Simulation summary

Calculations on the (151) face of FeNi4 [Cmmm, no. 65] with r2SCAN yield a surface energy of 2.24 J/m2. Calculations on the (11-1) face of M'-LuTaO4 [P2/c, no. 13] with r²SCAN+U yield a surface energy of 1.03 J/m2. Calculations on the (10-17) surface of Bi3InS6 [R3m] with r²SCAN+rVV10 yield a surface energy of 0.51 J/m2. With r2SCAN, we obtain for the (103) face of ZrCuSiP [P4/nmm, no. 129] a surface energy of 1.67 J/m2.